Computed values

bare Ru(0001), reaction Ru(EtCp)2 → C14H17Ru* + H* (by C-H scission; Ru(EtCp)2 = bis(ethylcyclopentadienyl)ruthenium) at a full inhibitor layer of chlorotrimethylsilane (bound by SiMe3Cl → SiC3H8Cl* + ½ H2; 1.9 per nm²), less one molecule per cell,, 1.57 nm² cell, gas at 10 Pa; transition-state theory on rev-vdW-DF2//r2SCAN+rVV10 (remark: not checked against measurements; an unconfirmed saddle; assumes that the H is carried off; the inhibitors move aside, over an unknown barrier; the reference layer relaxed to a lower form; with estimated vibrations); log10 of the net rate per site in s⁻¹, ignoring competing reactions (150 °C) 4.2; log10 of the net rate per site in s⁻¹, ignoring competing reactions (250 °C) 4.1; log10 of the net rate per site in s⁻¹, ignoring competing reactions (350 °C) 4.1
amorphous Si3N4 film surface with NH2 and NH site densities of 4.3 and 4.3 nm⁻², respectively, reaction Ru(dmbd)(CO)3 → RuC9H10O3(NH2)* (in which the surface's Si-N bond parts, with what it took from the surface in brackets; Ru(dmbd)(CO)3 = tricarbonyl(2,3-dimethylbutadiene)ruthenium) at a full inhibitor layer of acetic acid (bound by AcOH + NH2* → C2H3O2* + NH3; 4.3 per nm²), 10 Pa gas pressure, 1.16 nm² cell; transition-state theory on ωB97M-V//r2SCAN+rVV10 (remark: not checked against measurements; its edge-sharing tetrahedra may be unusually reactive; one patch of a glass that a learned potential made; the slab has a lower form; with estimated vibrations); log10 of the net rate per site in s⁻¹, ignoring competing reactions (150 °C) -15.9; log10 of the net rate per site in s⁻¹, ignoring competing reactions (250 °C) -13.5; log10 of the net rate per site in s⁻¹, ignoring competing reactions (350 °C) -12.6
a-SiO2 with an OH site density of 4.1 sites/nm², reaction Ru(PhEt)(Et-chd) → Ru(PhEt)* + Et-chd (Ru(PhEt)(Et-chd) = (1-ethyl-1,4-cyclohexadiene)(ethylbenzene)ruthenium) at a full inhibitor layer of butylphosphonic acid (bound by BuPO3H2 + OH* → PC4H10O3* + H2O; 3.4 per nm²), 10 Pa gas pressure, 1.45 nm² cell; transition-state theory on HSE06-D3(BJ)//r2SCAN+rVV10 (remark: not checked against measurements; a spectator ligand has slipped on or left its metal; from a constrained structure, not a true saddle; one patch of a glass that a learned potential made; the constraint may raise the top; the slab has a lower form; the true top may be higher; with estimated vibrations); log10 of the net rate per site in s⁻¹, ignoring competing reactions (150 °C) -44.1; log10 of the net rate per site in s⁻¹, ignoring competing reactions (250 °C) -36.1; log10 of the net rate per site in s⁻¹, ignoring competing reactions (350 °C) -30.7
a-Al2O3 with an OH site density of 7.2 sites/nm², reaction MoF6 → MoF5* + F* at a full inhibitor layer of ethanol (bound by EtOH + OH* → C2H5O* + H2O; 5.4 per nm²), less one molecule per cell,, 10 Pa gas pressure, 1.11 nm² cell; transition-state theory on rev-vdW-DF2//r2SCAN+rVV10 (remark: not checked against measurements; one patch of a glass that a learned potential made; other bonds change too; the product can fall back, so it assumes a further step that takes 1 s; the slab has a lower form; with estimated vibrations); log10 of the net rate per site in s⁻¹, ignoring competing reactions (250 °C) -9.5; log10 of the net rate per site in s⁻¹, ignoring competing reactions (400 °C) -8.1; log10 of the net rate per site in s⁻¹, ignoring competing reactions (550 °C) -8.7
bare a-HfO2, reaction SiMe3(NMe2) → SiMe3* + NMe2* (SiMe3(NMe2) = (dimethylamino)trimethylsilane), 10 Pa gas pressure, 1.19 nm² cell; transition-state theory on ωB97M-V//r2SCAN+rVV10 (remark: r2SCAN+rVV10 missed its lab check on sticking probabilities; a lower path may exist; one patch of a glass that a learned potential made); log10 of the net rate per site in s⁻¹, ignoring competing reactions (150 °C) 2.5; log10 of the net rate per site in s⁻¹, ignoring competing reactions (250 °C) 4.0; log10 of the net rate per site in s⁻¹, ignoring competing reactions (350 °C) 4.2; log10 of the net rate per site in s⁻¹, ignoring competing reactions (450 °C) 3.6